First-principles data

1. a-InGaZnO$_4$ obtained at a quenching rate of 3 K ps⁻¹, Zn atom (bonded to 4 O; 3.95 Å from the defect) at an O vacancy holding one H (charge +1; as H on metal; the missing O was bonded to 2 Ga and 2 Zn; nearest metals Zn at 1.6 Å, Zn at 2.2 Å, Ga at 2.3 Å, Ga at 2.6 Å and Ga at 3.5 Å): r2SCAN (remark: such values missed their lab check; a learned potential made the glass) quadrupole coupling C_Q of ⁶⁷Zn -13.7 MHz, field-gradient asymmetry η 0.77